First-principles data

NiZnSn8 (space group C222) by r²SCAN → electronic DOS in a window of about ±0.2 eV centered on the Fermi energy 0.458 states/eV per atom
HfPb4Ge5 (space group I-4) by LDA → electronic DOS in a window of about ±0.2 eV centered on the Fermi energy 0.170 states/eV per atom